Computed values

hybrid DFT (HSE06) run on galena (lead sulfide) in #225, N at the S position finished: nearest-neighbour distance dNN of N (neighbour: Pb), charge -1 = 2.28 Å, Δr(N) from the lattice site, q = -1 = 0.54 Å